Calculated properties

Crystal  Symmetry  Case  Method  Remark  Result
Nb3Al  Pm-3n  free-standing 0.2 nm thick (100) film, 1 atomic layer, both faces Al/Nb-terminated, 300 K, current along the less conductive in-plane <100> axis  PBEsol on rescaled r2SCAN geometries  not checked against measurements; functionals differ widely on its moments  ballistic conductance per unit width at E − E$_{F}$ = -0.2 eV 2.63 G₀/nm; ballistic conductance per unit width at E − E$_{F}$ = -0.1 eV 1.86 G₀/nm; ballistic conductance per unit width at E − E$_{F}$ = +0.1 eV 2.02 G₀/nm; ballistic conductance per unit width at E − E$_{F}$ = +0.2 eV 3.12 G₀/nm
near-interfacial H_i defect in the a-SiO$_{2}$/single-layer MoS$_{2}$ heterostructure  -  interface 2, 0.4 Å deep in monolayer MoS$_{2}$, binds 1 O when in charge state +1 and 1 S when in charge state -1  r2SCAN+rVV10  one site in one model; one charge is only metastable; the same calculation in HSE06 missed its lab check  thermodynamic charge transition level ε(+1/0) relative to the valence band maximum of monolayer MoS$_{2}$ 1.80 eV
reaction SiHCl$_{3}$* → SiHCl$_{2}$* + Cl* on Ni-terminated δ-Ni$_{2}$Si(100) (axes b < a < c) precovered with 5.7 CO per nm²  -  supercell area of 1.05 nm²  harmonic transition-state theory on RPBE//rev-vdW-DF2  the saddle has no imaginary mode on a rigid slab; the layer rearranges into a higher form than its reference, and a lower one may exist; the barrier may be too low, as DFT didn't follow the whole path  log10 of the unblocked reaction probability per gas-surface encounter at 300 °C (no blocking by the layer) -17.8
SiO2 on GaN(1-100)  -  Ga atom (bonded to 1 O at 1.81 Å and 3 N at 1.85 to 2.00 Å; 1.8 Å from the defect's centre; 0.8 Å into the GaN from the interface) at an N dangling bond (backed by three Ga) (charge -1; 0.8 Å into the GaN from the interface) in a stack  PBEsol ΔSCF on HSE06 geometries  atoms' shifts narrowly missed their lab check; one small model of the interface  ΔE$_{B}$(Ga 2p) with respect to the mean E$_{B}$ inside the GaN without the defect -1.00 eV; gallium 2p chemical shift excluding final-state screening, referred to the average photoemission line inside the GaN without the defect -1.31 eV; ΔE$_{B}$(Ga 2p), final-state component, referred to the average line inside the GaN in the defect-free structure 0.31 eV
W(110), with half a layer of O in threefold hollows (2×1)  -  C atom (in C2H5; bonded to 2 H and C, and to 2 W of the surface) of the adsorbed product of the step ZnEt2 → ZnEt* + Et*, coverage 0.88 per nm²  r2SCAN on r2SCAN+rVV10 geometries  the product may have lower forms  ground-state q$_{Bader}$(C) -0.43 e; Bader atomic charge q(C) in the core-hole final state, hole charge counted -1.19 e; ΔN$_{Bader}$ of the adsorbate (core-hole state minus ground state, overestimates charge transfer) 0.60
the reaction cyclo[C(CH2CH3)(SiI2)CHCHCHCH]* → (EtCp)* + SiI2* on Co/Si-terminated CoSi2(110)  -  -  r2SCAN+rVV10//rev-vdW-DF2  not checked against measurements; an adsorbate has partly split  ΔE of reaction with adsorbates at infinite separation 0.09 eV
HF on Si-terminated tetragonal WSi$_{2}$(112) with 12.1 preadsorbed F atoms per nm²  -  supercell area of 1.24 nm²  RPBE//rev-vdW-DF2  the same calculation in rev-vdW-DF2 missed its lab check on clean surfaces; the surface itself rearranges; an adsorbed state may be short-lived; the layer has a lower arrangement that the search missed; the search may have missed a lower arrangement of the layer; may include a further rebuilding of the surface  adsorbate binding energy (negative = attractive) 0.08 eV; E$_{ads}$ − E$_{ads}$(clean surface), positive if weaker 0.16 eV
a free-standing (111) film of 10 cation layers cut from polar orthorhombic (Pca21) Hf0.5Zr0.5O2  -  polar axis c, Hf and Zr in alternate planes, with 1 × (F⁻ added on the positive face and O replaced by F on the negative face) per 45 Å² cell  r2SCAN+rVV10  not checked against measurements; the k-mesh can miss a band edge  ionization energy I at the face with positive polarization charge 7.37 eV; ionisation energy at the polarisation's negative face 6.53 eV; χ (P⁺ surface) 3.46 eV; electron affinity χ of the negatively poled surface 2.63 eV; calculated band gap (counting any surface states) 3.90 eV
reaction Ti(CH3)2(Cp)* → Ti(CH3)2* + (Cp)* on Si/Ti-terminated Ti5Si3(0001)  -  -  harmonic transition-state theory on optB88-vdW//rev-vdW-DF2  the same calculation in rev-vdW-DF2 missed its lab check on barriers; the program warned about an electronic state; the saddle has no imaginary mode on a rigid slab; the barrier may be far too high, as the path may not begin at the reactant's lowest pose; an earlier saddle may be higher  log10(k$_{f}$/s⁻¹) at 200 °C 6.2; log10(k$_{f}$/s⁻¹) at 300 °C 7.4; log10(k$_{f}$/s⁻¹) at 400 °C 8.2; common logarithm of the rate constant of the back reaction in s⁻¹ per site, at 300 °C and unit coverages 7.1
orthorhombic Ni1 Si1  Pnma  random substitution of silicon by antimony, c = 3.1/100 per lattice site, or 6% relative to Si sites only  PBEsol  -  typical d$_{NN}$(Sb–Sb) 4.59 Å; typical distance d(Sb–Si) to the closest Si atom 2.80 Å; typical distance d(Sb–Ni) to the closest Ni atom 2.42 Å; typical d$_{NN}$(Si–Si) 2.66 Å; typical distance d(Si–Ni) to the closest Ni atom 2.27 Å; typical d$_{NN}$(Ni–Ni) 2.62 Å
monoclinic Bi1 Sb1 Te3  P2/m  C$_{Bi}$ center, atomically ordered alloy  HSE06  a charge may not be stable; this method missed its lab check  lowest stable charge state q -1 e
Al1 N1  -  Ru$_{Al}$ center, charge +2, spin 1/2, about Cs symmetry, nucleus: Al with 4 N at 1.86 to 1.96 Å, 3.18 Å from the atom with the most spin, mean of 2 alike  PBEsol on HSE06 geometries  the isotropic part lacks core polarization  ²⁷Al Fermi contact coupling A$_{iso}$ 16.3 MHz; ²⁷Al dipolar hyperfine coupling b (A$_{∥}$ = a$_{iso}$ + 2b) 2.41 MHz
hydroxylated wurtzite ZnO(0001), with 5.6 bridging OH per nm²  -  Si atom (in H8NSi3; bonded to 2 H and N, and to O of the surface; Si-N 1.80 Å, Si-surface O 1.60 Å) of reacted trisilylamine (split into H8NSi3 (on O and Zn) and H (on Zn)), coverage 0.92 per nm²  r2SCAN on r2SCAN+rVV10 geometries  the slab has an unscreened polarization field; other products may be lower  ground-state q$_{Bader}$(Si) 2.88 e; Bader atomic charge q(Si) in the core-hole final state, hole charge counted 2.48 e; ΔN$_{Bader}$ of the adsorbate (core-hole state minus ground state, overestimates charge transfer) 0.37
amorphous LaAlO3  -  one Kr atom, at one cell's bottleneck, centred 1.93 Å from the nearest atom of the undisturbed glass, closest contact Kr to O 2.66 Å  transition-state theory on r2SCAN+rVV10  not checked against measurements; a learned potential made the glass; bonds of the glass change; uncertain by an order of magnitude or more; a real film may be far more permeable  log10 P at 25 °C for that cell (dilute-gas permeability P in mol/(m·s·Pa)) -68.6; log10 P at 200 °C for that cell (dilute-gas permeability P in mol/(m·s·Pa)) -48.6; log10 P at 400 °C for that cell (dilute-gas permeability P in mol/(m·s·Pa)) -38.5
a-Ga$_{2}$O$_{3}$  -  Ga atom (bonded to 4 O at 1.81 to 1.86 Å), pristine, quenched model 8  r²SCAN  such values missed their lab check; a learned potential made the glass  C_Q(⁷¹Ga) -14.4 MHz; quadrupolar asymmetry 0.26
H$_{3}$O⁺-assisted Si–O scission of Si(NH$_{2}$)(OH)$_{2}$-OSiH$_{3}$ (SiON cluster model) by H$_{3}$PO$_{4}$ in water  -  with 3 extra water molecules treated explicitly, 1 mol L⁻¹ preassembled etchant, via an associative pathway  ωB97M-V/SMD//B3LYP-D4  this method missed its lab check; the change with temperature is unreliable; B3LYP-D4 and ωB97M-V disagree, so the saddle may be misplaced  Gibbs free energy of activation ΔG‡ at 80 °C for the greatest climb from the reactants or any previously reached minimum 48.1 kJ/mol; log10 k (Eyring, per bond, k in s⁻¹, 80 °C, 1 M preassociated etchant) 5.7; Gibbs free energy of activation ΔG‡ at 160 °C for the greatest climb from the reactants or any previously reached minimum 65.4 kJ/mol; log10 k (Eyring, per bond, k in s⁻¹, 160 °C, 1 M preassociated etchant) 5.1
corundum (Al$_{2}$O$_{3}$)  -  Y$_{Al}$-Y$_{Al}$ complex, defect charge -1, electron spin 1/2, point symmetry ~C1  HSE06  -  spin population summed over all Al atoms 0.08 electrons; spin population summed over all O atoms 0.37 electrons; spin population summed over all Y atoms 0.55 electrons
α-cristobalite SiO2(101) with 4.9 single silanols per nm²  -  reaction O-Sn(OMe)3* + NH3 → O-Sn(NH2)(OMe)2* + MeOH (co-reactant's ligand exchange; following O-H* + Sn(OMe)4 → O-Sn(OMe)3* + MeOH; the grafted Sn is bonded to one O and one OH of the surface), 1.63 nm² cell  r2SCAN+rVV10  -  saddle-point distance R(Sn···N) of the bond formed in the reaction 2.09 Å; H-O distance at the transition state (a bond that the reaction forms, shorter of two) 1.03 Å; H-O distance at the transition state (a bond that the reaction forms, longer of two) 1.18 Å; saddle-point distance R(N···H) of the bond broken in the reaction 1.31 Å; saddle-point distance R(O···H) of the bond broken in the reaction 1.55 Å; saddle-point distance R(Sn···O) of the bond broken in the reaction 2.31 Å
W on Al sites at the (211) twin boundary in θ-CuAl$_{2}$  -  A = 0.74 nm² per solute  RPBE  not checked against measurements  effect of solute on work of separation, per solute atom, Rice-Wang (positive = cohesion-enhancing, negative = embrittling), ground-state solute site on either fracture surface 0.59 eV
V-doped anatase TiO$_{2}$ (4 V on Ti sites and 1 Ti vacancy per 16 formula units)  -  lowest in energy of the arrangements tried, cell shape and volume relaxed, space group C2, parent anatase cell axes with a ≤ b  r2SCAN+rVV10  not checked against measurements; the cell is polar, so this may be a frozen ferroelectric's response; includes local shifts around the defects  P$_{ionic}$ from formal oxidation states 8.8 μC cm⁻²
the gas-phase oxidative addition Ir(CH2CHCH2)(CO)3 + SiH2Cl2 → IrH(CH2CHCH2)(SiHCl2)(CO)3  -  -  r2SCAN-D4 on a saddle from the learned potential OrbMol-v2  not checked against measurements; DFT didn't confirm this saddle  electronic energy of the singlet transition state relative to the separated reactants 33.4 kJ/mol
bare (10-10)-oriented β-Si$_{3}$N$_{4}$ surface  -  surface N atom (bonded to 3 Si; 2.0 Å below the adsorbate-free surface's top heavy atom; N-Si 1.74 to 1.76 Å) beside intact adsorbed aniline, 0.76 nm⁻² coverage  HSE06 ΔSCF on r2SCAN+rVV10 geometries  its lab check passed, but had no case like this; at best metastable, as a reacted form is lower; a bond of the surface opens  N 1s core-level binding energy (CLBE, from the surface's pre-adsorption vacuum level, aligned to one measured peak) 403.07 eV; N 1s binding energy shift relative to the substrate peak -0.52 eV
surface reaction Mo(NH$_{2}$)(PF$_{3}$)$_{5}$(ads) → Mo(PF$_{3}$)$_{5}$(ads) + NH$_{2}$(ads) on Mo/N-terminated β-Mo$_{2}$N(001)  -  -  harmonic transition-state theory on r2SCAN+rVV10//rev-vdW-DF2  the same calculation in rev-vdW-DF2 missed its lab check on barriers; further bonds break past the saddle  log10(k$_{f}$/s⁻¹) at 200 °C 7.6; log10(k$_{f}$/s⁻¹) at 300 °C 8.5; log10(k$_{f}$/s⁻¹) at 400 °C 9.1; common logarithm of the rate constant of the back reaction in s⁻¹ per site, at 300 °C and unit coverages -4.4
cubic BAs  F-43m  Ni$_{B}$ center, total magnetic moment 2 μB for q = -1 and 1 μB for q = -2  HISS  such barriers missed their lab check, and real ones can be far lower  ΔE$_{b}$ for e⁻ capture (Marcus), initial charge state -1 0.09 eV
initially clean Cu$_{2}$O(111) with 14.5 adsorbed HCl molecules per nm²  -  1.24 nm² supercell  r2SCAN+rVV10  a rebuilt layer, which a real surface needn't reach; from a provisional projection  ⟨ICOHP⟩ of intact O–Cu back bonds, before modification, surface O sites taking up 2 added H -2.62 eV; mean ICOHP of remaining oxygen–copper back bonds after the modification at surface O attached to 2 added H -2.43 eV
anatase TiO2 with 1 Y for Ti and 1 Cl for O in 16 formula units  -  lowest arrangement found, stress-free  r2SCAN+rVV10  this method missed its lab check; the rutile cell can't hold a distortion that may lower it; these methods wrongly put other TiO2 phases below rutile  total energy with respect to the rutile phase 38.7 meV per formula unit
a-InGaZnO (In:Ga:Zn = 1:2:1)  -  Ga atom (neighbours O at 1.90, 1.91, 1.94 and 2.12 Å; H at 1.58 Å; nearest metal Zn at 2.90 Å; 1.58 Å from the defect) at an O vacancy with one H 3.5 Å away (charge -1; as H on metal; the missing O was bonded to 1 In and 2 Ga; the metals nearest to the vacant site are In at 1.5 Å, Ga at 1.7 Å, In at 2.6 Å, Ga at 2.9 Å and Ga at 3.2 Å)  HSE06 ΔSCF on r2SCAN geometries  not checked against measurements; a learned potential made the glass; metals trap two of the electrons, and in HSE06 such forms are almost never as stable as charge +1; without the cell's charged background, about 0.2 eV higher per unit of positive charge  Ga 2p core-level shift (CLS) from the mean Ga binding energy in the pristine film -0.84 eV
H$_{2}$(ads) → 2 H(ads) on Al-terminated Al$_{3}$Ti(110), I precoverage 8.6 nm⁻²  -  supercell area of 1.4 nm²  harmonic transition-state theory on r2SCAN+rVV10//rev-vdW-DF2  the same calculation in rev-vdW-DF2 missed its lab check on clean surfaces' barriers; the layer has a lower arrangement that the search missed; the surface itself rearranges; counts from the reactant's rearranged layer; the top may be too high, as its layer is in a higher form than the reactant's; the search may have missed a lower arrangement of the layer; may include a further rebuilding of the surface; a lower path may have been missed; DFT didn't follow the whole path  log10 of the unblocked reaction probability per gas-surface encounter at 300 °C (no blocking by the layer) -13.0
normal Si-Si bond close to the SiO$_{2}$/Si$_{0.25}$Ge$_{0.75}$(001) interface, with the Si$_{0.25}$Ge$_{0.75}$ relaxed  -  0.7 Å into the Si0.25Ge0.75 from interface 2, total charge 0, reaction: Si-Si + NH3 → Si-NH2 + H-Si  RPBE  one path at one site in one model; an end point may not be fully relaxed; the path dips below its start; not checked against measurements  energy change from the isolated neutral site and gaseous NH$_{3}$ to the initial state 1.34 eV
Si(100)-(2×1), with one H on each dimer atom  -  reaction Si-H* + Co(iPr-amd)2 → Si-Co(iPr-amd)* + HiPr-amd (ligand exchange on a hydrogen-ended surface; iPr-amd = N,N'-diisopropylacetamidinato), 1.18 nm² cell  RPBE//r2SCAN+rVV10  not checked against measurements; crowded by its periodic images  barrier height referenced to the adsorbed state 2.19 eV; backward barrier from the adsorbed products 0.94 eV
amorphous Ga-Zn-O with Ga:Zn = 1:2  -  O atom (bonded to 4 Zn; 3.25 Å from the defect) at an O vacancy (charge +2; the missing O was bonded to 4 Zn; nearest metals Zn at 1.9 Å, Zn at 2.1 Å, Zn at 2.4 Å, Zn at 3.0 Å and Zn at 3.3 Å)  r²SCAN  such values missed their lab check; a learned potential made the glass  ¹⁷O quadrupolar coupling constant C_Q 2.48 MHz; quadrupolar asymmetry 0.80
elementary step Co(CO)$_{3}$(NO)* → Co(CO)$_{2}$(NO)* + CO* on CoAl(110) (Al/Co termination) precovered with 4.4 CH$_{3}$ per nm²  -  supercell area of 0.91 nm²  harmonic transition-state theory on rev-vdW-DF2  this method missed its lab check on clean surfaces' barriers; the saddle has no imaginary mode on a rigid slab; the layer rearranges into a higher form than its reference, and a lower one may exist; may be too fast, as any rise to the separated fragments isn't counted; further bonds break past the saddle  log10 of the unblocked reaction probability per gas-surface encounter at 300 °C (no blocking by the layer) 0.0